First-principles data

| compound | symmetry | case | method | electron-phonon coupling λ |
|---|---|---|---|---|
| YHf2N3 | P-3m1 | - | linear response in r²SCAN | 0.59 |
| LaRhCd3 | P21/m | - | linear response in r²SCAN | 0.41 |
| Y5ZrN4 | C2/m | - | linear response in r²SCAN | 0.33 |
| Y3Ge2 | P4/mbm | - | linear response in PBEsol | 0.67 |
| Ti2GeSi | P21/m | - | linear response in r²SCAN | 0.12 |
| Nb4GaC2 | Cmcm | - | linear response in r²SCAN | 0.43 |
| ZrVC2 | R-3m | - | linear response in r²SCAN | 0.889 |
| Sc5S2 | C2/c | - | linear response in r²SCAN | 0.54 |
| CdI2-type zirconium(IV) telluride | - | - | linear response in PBEsol | 0.39 |
| BaMg5In2 | Immm | spin-orbit: if heavy | linear response in r²SCAN | 0.30 |
| CaPd4P2 | P42/mnm | - | linear response in r²SCAN | 0.54 |
| Zr4TaC4 | I4/m | - | linear response in PBEsol | 0.54 |
| Ti2V3C5 | C2/m | - | linear response in r²SCAN | 0.78 |
| Hf4ON | P21/c | - | linear response in r²SCAN | 0.41 |
| Zr3Rh3Ga | Cmcm | - | linear response in r²SCAN | 0.60 |
| MgAg3 | I4/mmm | - | linear response in r²SCAN | 0.20 |
| PrIr3B2 | P6/mmm | - | linear response in PBEsol | 0.72 |
| Cu2ZrIn | Fm-3m | - | linear response in r²SCAN | 0.32 |
| Zr2TcRu | Fm-3m | - | linear response in r²SCAN | 0.16 |
| VMoB2 | Amm2 | - | linear response in r²SCAN | 0.43 |
| Ni3Sn2 | Pnma | - | linear response in r²SCAN | 0.226 |
| CaRuSi | P4/nmm | - | linear response in r²SCAN | 0.20 |
| Nb4GaB | Cmcm | spin-orbit: if heavy | linear response in r²SCAN | 0.452 |
| Cu3SiS4 | I-42m | - | linear response in r²SCAN | 0.38 |